We ran r2SCAN meta-GGA on Sr2CdMoO6 (C2/m) and found that its volume is 13.6 Å³/atom.

We ran r²SCAN+rVV10 on BaSi5 (Imma) and found that its volume is 20.6 Å³/atom.

We ran r²SCAN+rVV10 on Na2PoTe (Cmcm) and found that its volume is 33.5 Å³/atom.

We ran r2SCAN meta-GGA on cubic NaPtAs (P2<sub>1</sub>3) and found that its volume is 22.4 Å³/atom.

When orthorhombic LiMgN is calculated with r2SCAN meta-GGA, the volume is 10.3 Å³/atom.

When tetragonal K<sub>2</sub>GaAlTe<sub>4</sub> (P4<sub>2</sub>/mcm) is calculated with r²SCAN+rVV10, the volume is 31.6 Å³/atom.

When hexagonal OsB (P6<sub>3</sub>/mmc) is calculated with r2SCAN meta-GGA, the volume is 10.4 Å³/atom.

We ran rev-vdW-DF2 on tetragonal HfTe<sub>4</sub> (P4/nmm) and found that its volume is 28.8 Å³/atom.

We ran DFT (PBE) on orthorhombic CeCoSi<sub>2</sub> (Cmcm) and found that its volume is 16.8 Å³/atom.

When S4O11 (P1) is calculated with r²SCAN+rVV10, the volume is 13.3 Å³/atom.

When cubic Li<sub>3</sub>InH (Pm-3m) is calculated with DFT (PBE), the volume is 14.4 Å³/atom.

When tetragonal Sc<sub>7</sub>Ru<sub>6</sub>Cl<sub>2</sub> (I4/mmm) is calculated with r²SCAN+rVV10, the volume is 17.0 Å³/atom.